gold (Fm-3m, cubic), freestanding nanowire (growth direction [111], diameter 1.47 nm), 69 atoms per repeat, 300 K, current along the wire | RPBE on rescaled r2SCAN geometries (remark: not checked against measurements; the k-mesh may miscount a channel) | ballistic conductance: 12.1 G₀ | ballistic conductance per cross-sectional area: 0.535 ×10¹⁵ S/m² | ratio to the bulk's ballistic conductance per area: 0.654 | ratio to the bulk's conductivity (at the same constant relaxation time): 0.405
scandium trialuminide (Pm-3m, cubic), freestanding nanowire (growth direction [110], diameter 0.47 nm), 6 atoms per repeat, as Al4Sc2, 300 K, current along the wire | RPBE on rescaled r2SCAN geometries (remark: not checked against measurements) | ballistic conductance (Fermi level shifted by -0.2 eV): 1.96 G₀ | ballistic conductance (Fermi level shifted by -0.1 eV): 2.00 G₀ | ballistic conductance (Fermi level shifted by +0.1 eV): 2.91 G₀ | ballistic conductance (Fermi level shifted by +0.2 eV): 2.32 G₀
tungsten carbide (P-6m2, hexagonal), freestanding nanowire (growth direction [2-1-10], diameter 1.21 nm), 32 atoms per repeat, as W16C16, 300 K, current along the wire | PBEsol + non-self-consistent spin-orbit coupling on rescaled r2SCAN geometries (remark: not checked against measurements; functionals differ widely on its moments; its moments gain little, and may vanish with more k-points; run without spin, though it may be magnetic) | ballistic conductance: 6.83 G₀ | ballistic conductance per cross-sectional area: 0.466 ×10¹⁵ S/m² | ratio to the bulk's ballistic conductance per area: 1.56 | ratio to the bulk's conductivity (at the same constant relaxation time): 1.08
tungsten disilicide (I4/mmm, tetragonal), freestanding nanowire (growth direction [100], diameter 1.26 nm), 30 atoms per repeat, as W10Si20, 300 K, current along the wire | PBEsol + non-self-consistent spin-orbit coupling on rescaled r2SCAN geometries (remark: not checked against measurements) | ballistic conductance: 5.26 G₀ | ballistic conductance per cross-sectional area: 0.326 ×10¹⁵ S/m² | ratio to the bulk's ballistic conductance per area: 2.48 | ratio to the bulk's conductivity (at the same constant relaxation time): 0.813
PtAl (P213, cubic), freestanding nanowire (growth direction [111], diameter 0.42 nm), 8 atoms per repeat, as Al4Pt4, 300 K, current along the wire | PBEsol on rescaled r2SCAN geometries (remark: not checked against measurements; partly reconstructed from the ideal cut; gapped, so only thermal carriers conduct and the value is very unsure) | ballistic conductance: 0.0011 G₀ | ballistic conductance per cross-sectional area: 0.0006 ×10¹⁵ S/m² | ratio to the bulk's ballistic conductance per area: 0.0030 | ratio to the bulk's conductivity (at the same constant relaxation time): 0.0010
titanium nitride (Fm-3m, cubic), freestanding nanowire (growth direction [111], diameter 0.48 nm), 14 atoms per repeat, as Ti7N7, 300 K, current along the wire | DFT-r2SCAN (remark: not checked against measurements; magnetic here, unlike the bulk, perhaps spuriously; another spin state competes; very sensitive to the Fermi level) | ballistic conductance (Fermi level shifted by -0.2 eV): 0.919 G₀ | ballistic conductance (Fermi level shifted by -0.1 eV): 0.744 G₀ | ballistic conductance (Fermi level shifted by +0.1 eV): 0.940 G₀ | ballistic conductance (Fermi level shifted by +0.2 eV): 0.857 G₀
molybdenum phosphide (P-6m2, hexagonal), freestanding nanowire (growth direction [2-1-10], diameter 1.58 nm), 44 atoms per repeat, as Mo22P22, 300 K, current along the wire | RPBE on rescaled r2SCAN geometries (remark: not checked against measurements; functionals differ widely on its moments; the k-mesh may miscount a channel) | ballistic conductance: 10.8 G₀ | ballistic conductance per cross-sectional area: 0.423 ×10¹⁵ S/m² | ratio to the bulk's ballistic conductance per area: 0.700 | ratio to the bulk's conductivity (at the same constant relaxation time): 0.327 | share of the ballistic conductance in the majority spin channel: 53 %
RhAl (Pm-3m), free-standing 0.49 nm diameter [110] nanowire, 6 atoms per repeat, as Al3Rh3, 300 K, current along the wire | RPBE on rescaled r2SCAN geometries (remark: not checked against measurements) | ballistic conductance (Fermi level shifted by -0.2 eV): 2.90 G₀ | ballistic conductance (Fermi level shifted by -0.1 eV): 1.35 G₀ | ballistic conductance (Fermi level shifted by +0.1 eV): 0.915 G₀ | ballistic conductance (Fermi level shifted by +0.2 eV): 2.55 G₀
RuAl (Pm-3m), free-standing 0.81 nm diameter [111] nanowire, 20 atoms per repeat, as Al10Ru10, 300 K, current along the wire | DFT-r2SCAN (remark: not checked against measurements; magnetic here, unlike the bulk, perhaps spuriously; functionals differ widely on its moments; another spin state competes; very sensitive to the Fermi level) | ballistic conductance (Fermi level shifted by -0.2 eV): 2.38 G₀ | ballistic conductance (Fermi level shifted by -0.1 eV): 2.56 G₀ | ballistic conductance (Fermi level shifted by +0.1 eV): 3.67 G₀ | ballistic conductance (Fermi level shifted by +0.2 eV): 3.33 G₀
CuAl2 (I4/mcm), free-standing 0.62 nm diameter [110] nanowire, 18 atoms per repeat, as Al12Cu6, 300 K, current along the wire | DFT-r2SCAN (remark: not checked against measurements; magnetic here, unlike the bulk, perhaps spuriously; another spin state competes) | ballistic conductance (Fermi level shifted by -0.2 eV): 3.71 G₀ | ballistic conductance (Fermi level shifted by -0.1 eV): 4.49 G₀ | ballistic conductance (Fermi level shifted by +0.1 eV): 5.36 G₀ | ballistic conductance (Fermi level shifted by +0.2 eV): 5.67 G₀
Ir (Fm-3m), free-standing 0.97 nm diameter [110] nanowire, 14 atoms per repeat, 300 K, current along the wire | DFT-r2SCAN (remark: not checked against measurements; magnetic here, unlike the bulk, perhaps spuriously; functionals differ widely on its moments) | ballistic conductance: 16.4 G₀ | ballistic conductance per cross-sectional area: 1.73 ×10¹⁵ S/m² | ratio to the bulk's ballistic conductance per area: 0.864 | ratio to the bulk's conductivity (at the same constant relaxation time): 0.623 | share of the ballistic conductance in the majority spin channel: 49 %
IrAl (Pm-3m), free-standing 1.17 nm diameter [100] nanowire, 24 atoms per repeat, as Al12Ir12, 300 K, current along the wire | PBEsol + non-self-consistent spin-orbit coupling on rescaled r2SCAN geometries (remark: not checked against measurements) | ballistic conductance (Fermi level shifted by -0.2 eV): 12.0 G₀ | ballistic conductance (Fermi level shifted by -0.1 eV): 12.1 G₀ | ballistic conductance (Fermi level shifted by +0.1 eV): 11.9 G₀ | ballistic conductance (Fermi level shifted by +0.2 eV): 11.6 G₀
dimolybdenum nitride (I41/amd, tetragonal), freestanding nanowire (growth direction [110], diameter 0.55 nm), 12 atoms per repeat, as Mo8N4, 300 K, current along the wire | PBEsol on rescaled r2SCAN geometries (remark: not checked against measurements; partly reconstructed from the ideal cut; functionals differ widely on its moments; its moments gain little, and may vanish with more k-points; gapped, so only thermal carriers conduct and the value is very unsure) | ballistic conductance: 0.432 G₀ | ballistic conductance per cross-sectional area: 0.142 ×10¹⁵ S/m² | ratio to the bulk's ballistic conductance per area: 0.152 | ratio to the bulk's conductivity (at the same constant relaxation time): 0.0364
cobalt aluminide (Pm-3m, cubic), freestanding nanowire (growth direction [100], diameter 0.96 nm), 18 atoms per repeat, as Al9Co9, 300 K, current along the wire | RPBE on rescaled PBEsol geometries (remark: not checked against measurements) | ballistic conductance (Fermi level shifted by -0.2 eV): 8.53 G₀ | ballistic conductance (Fermi level shifted by -0.1 eV): 7.67 G₀ | ballistic conductance (Fermi level shifted by +0.1 eV): 6.75 G₀ | ballistic conductance (Fermi level shifted by +0.2 eV): 6.58 G₀
molybdenum (Im-3m, cubic), freestanding nanowire (growth direction [100], diameter 0.44 nm), 3 atoms per repeat, 300 K, current along the wire | PBEsol + non-self-consistent spin-orbit coupling on rescaled r2SCAN geometries (remark: not checked against measurements; partly reconstructed from the ideal cut; run without spin, though it may be magnetic) | ballistic conductance: 2.36 G₀ | ballistic conductance per cross-sectional area: 1.24 ×10¹⁵ S/m² | ratio to the bulk's ballistic conductance per area: 0.961 | ratio to the bulk's conductivity (at the same constant relaxation time): 0.301
tantalum (Im-3m, cubic), freestanding nanowire (growth direction [110], diameter 1.33 nm), 36 atoms per repeat, 300 K, current along the wire | PBEsol on rescaled r2SCAN geometries (remark: not checked against measurements; functionals differ widely on its moments; the k-mesh may miscount a channel) | ballistic conductance (Fermi level shifted by -0.2 eV): 11.3 G₀ | ballistic conductance (Fermi level shifted by -0.1 eV): 10.2 G₀ | ballistic conductance (Fermi level shifted by +0.1 eV): 10.6 G₀ | ballistic conductance (Fermi level shifted by +0.2 eV): 10.9 G₀